Simulation summary

Calculations on Co2As2O5 (P-1) with r2SCAN+U yield a free path beyond which half of the heat is carried at 300 K by the Boltzmann equation in r2SCAN+U of 38.5 nm and a share of the heat-carrying phonons' scattering that is by four-phonon collisions at 300 K by the Boltzmann equation in r2SCAN+U of 14.8 %.
Calculations on Ga2Si4O11 (P-1) with r2SCAN+rVV10 yield a net magnetic moment of 0.00 μB per atom.
Calculations on CsCl-type ScCu with r2SCAN+rVV10 yield a mean ε2 of the transitions between bands from 800 to 2500 nm of 22.2, a mean absorption of a small sphere in water from 700 to 1350 nm of 8.9 μm² per μm³ and a mean absorption of a small sphere in water from 400 to 700 nm of 27.1 μm² per μm³.
With Meep, on r2SCAN, we obtain for YOs₂Si₂ (#139) (gap: HSE06) a mask's difference in best focus between two pitches of 5.1 nm and a contrast of the mask's dense lines of 96.8 %.
With r2SCAN meta-GGA, we obtain for Hg₂SnSiAs₄ (#82) a shear modulus of 29 GPa and a Young's modulus of 75 GPa.
Calculations on Pb₂O(SeO₄) (#12) with r2SCAN meta-GGA yield a bulk modulus of 43 GPa.
With r2SCAN+rVV10, we obtain for Sn₄SbTe₇ (#164) a shear modulus of 10 GPa and a Young's modulus of 27 GPa.
Calculations on LaNi₂Si (#63) with r2SCAN meta-GGA yield a mean ε2 of the transitions between bands from 800 to 2500 nm of 32.3, a mean absorption of a small sphere in water from 700 to 1350 nm of 6.3 μm² per μm³ and a mean absorption of a small sphere in water from 400 to 700 nm of 18.8 μm² per μm³.
Calculations on Ba₃CdNb₂O₉ (#164) with r2SCAN meta-GGA yield a density of 6.49 g/cm³, an energy above competing phases of -40 meV/atom and a cohesive energy of 6.01 eV/atom.
Calculations on CoC₆N₆H₃ (#162) with DD-r2SCANH yield an excess of the least direct gap over the band gap by DD-r2SCANH of 0.00 eV.
Calculations on the (001) face of Zr₆ON₂ (#58) with r2SCAN meta-GGA yield a surface energy of 1.94 J/m².
With Boltzmann equation in r2SCAN, we obtain for Mg3IrO6 (R-3) a share of the lattice thermal conductivity that is tunnelling between modes at 300 K by the Boltzmann equation in r2SCAN of 11.27 % and a mean width of the phonons, as a share of their frequency, at 300 K by the Boltzmann equation in r2SCAN of 2.48 %.
With HSE06 hybrid DFT, we obtain for CuAl2AsSe2 (I-4m2) a computed band gap of 1.85 eV.
With r2SCAN meta-GGA, we obtain for CuIn₂Se₄ (#227) (spin-orbit: if heavy) a resistivity at 300 K of a square wire 8 nm wide in r2SCAN, with any correction for spin-orbit coupling of 76.8 μΩ cm.
With r2SCAN meta-GGA, we obtain for ZrSb (#63) a density of 7.44 g/cm³, an energy above competing phases of -47 meV/atom, a cohesive energy of 4.93 eV/atom and a states at Fermi level of 0.63 per eV per atom.
With Boltzmann equation in r2SCAN+rVV10, we obtain for MgCdZn₂S₄ (#121) a share of the lattice thermal conductivity that is tunnelling between modes at 300 K by the Boltzmann equation in r2SCAN of 1.08 %, a ratio of the best direction's lattice thermal conductivity to the worst's at 300 K by the Boltzmann equation in r2SCAN of 1.17, a lattice thermal conductivity in r2SCAN with dispersion forces at 300 K in the worst direction of 9.66 W/(m K), a mean width of the phonons, as a share of their frequency, at 300 K by the Boltzmann equation in r2SCAN of 1.31 % and a mean lattice thermal conductivity at 300 K by the Boltzmann equation in r2SCAN of 10.76 W/(m K).
With a learned potential, harmonic, on a structure that the potential relaxed and DFT didn't, we obtain for La₄Ti₂SnO₁₂ (#148) a lowest optical phonon at Γ (negative if imaginary) by a learned potential of 79 cm⁻¹, a highest phonon at Γ without the LO shift by a learned potential of 762 cm⁻¹, a lowest phonon among the waves that double the cell (negative if imaginary) by a learned potential of 33 cm⁻¹, a most imaginary phonon (negative, or 0 if there is none) by a learned potential of 0 cm⁻¹, a top of the phonon spectrum by a learned potential of 768 cm⁻¹ and a mean phonon frequency by a learned potential of 334 cm⁻¹.
With Boltzmann equation in the hybrid HSE06+D3, we obtain for BaBi2O4 (C2/m) (remark: relaxed again to a c axis 12% shorter than its try's) a ratio of the best direction's lattice thermal conductivity to the worst's at 300 K by the Boltzmann equation in HSE06 of 4.84, a share of the lattice thermal conductivity that is tunnelling between modes at 300 K by the Boltzmann equation in HSE06 of 12.21 %, a mean width of the phonons, as a share of their frequency, at 300 K by the Boltzmann equation in HSE06 of 3.50 %, a lattice thermal conductivity in its worst direction at 300 K by the Boltzmann equation in HSE06 of 1.14 W/(m K) and a mean lattice thermal conductivity in HSE06 at 300 K of 2.74 W/(m K).
With DFT (PBEsol), we obtain for Li3CaGa2 (C2/m) a formation energy of -0.29 eV per atom.
Calculations on Ag3SnTe3 (R-3) with HSEsol yield a formation energy of -0.14 eV per atom.
Calculations on Sm₂O₂(CN₂) (#164) with HSE06 hybrid DFT (remark: 4f levels left out) yield a computed least direct gap of 5.05 eV.
Calculations on Hf3ZrN (Cm) with r2SCAN meta-GGA yield a shear modulus of 71 GPa and a Young's modulus of 181 GPa.
Calculations on HfOs₂ (#141) with r2SCAN+rVV10 yield a formation energy of -0.16 eV per atom.
With r2SCAN+rVV10, we obtain for Ge₅Te₆ (#164) a bulk modulus of 37 GPa.